lanthanum chromium copper phosphide La2CrCu3P4 (P-4m2)
functional: LDA+SOC
remark: doubtful
density of states within about 0.2 eV of the Fermi level: 0.513 states/eV per atom

Sn2Te2Se (Cmc2_1), -2.25% axial strain along [100] at fixed cross-section
functional: r2SCAN meta-GGA
density of states within about 0.2 eV of the Fermi level: 0.435 states/eV per atom

Ce-Cu-Pb compound CeCu2Pb2 (I4/mmm)
functional: DFT-LDA
density of states within about 0.2 eV of the Fermi level: 2.731 states/eV per atom
spin polarisation near the Fermi level: 86.54 %
largest spin moment on one atom: 0.880 μB

Ti-Cd-Mg compound TiCdMg2 (P4/mmm)
functional: DFT-LDA
density of states within about 0.2 eV of the Fermi level: 0.929 states/eV per atom
mean Fermi velocity: 3.105 10⁵ m/s

Ti4C3O (Cmmm)
functional: HSE06 hybrid DFT
density of states within about 0.2 eV of the Fermi level: 0.235 states/eV per atom

Nb4CN3 (Cmmm)
functional: AM05
density of states within about 0.2 eV of the Fermi level: 0.397 states/eV per atom

MoSi2-type Ti2Pd (I4/mmm), +1.5% uniaxial strain along [001], other dimensions held
functional: v2-sregTM
density of states within about 0.2 eV of the Fermi level: 0.664 states/eV per atom
mean Fermi velocity: 4.031 10⁵ m/s

In4NAs3 (Pmm2)
functional: HSE06 hybrid DFT
density of states within about 0.2 eV of the Fermi level: 0.015 states/eV per atom

CsInCuSe2 (Cmme)
functional: GGA-PBEsol
density of states within about 0.2 eV of the Fermi level: 0.622 states/eV per atom

TiMoMgC (P63mc)
functional: mTASK
density of states within about 0.2 eV of the Fermi level: 0.497 states/eV per atom

La-Ir-Sn compound LaIrSn2 (Cmcm), at the lattice parameters of LaIrGa2
functional: HISS
density of states within about 0.2 eV of the Fermi level: 0.311 states/eV per atom

lanthanum iron nickel oxide La2FeNiO6 (R-3)
functional: SCAN
remark: doubtful: the run may have ended in a false, metastable or unconverged electronic or spin state
density of states within about 0.2 eV of the Fermi level: 0.481 states/eV per atom
spin polarisation near the Fermi level: -100 %
largest spin moment on one atom: 1.956 μB